| Crystal | Theory | Work of interfacial separation [J/m2] | Minimum interfacial distance [Å] | Work function of PtGe minus that of Pd$_4$S [eV] |
|---|---|---|---|---|
| orthorhombic PtGe(011) on tetragonal Pd$_4$S(110) | r2SCAN+rVV10 | 3.00 | 2.45 | 0.0819 |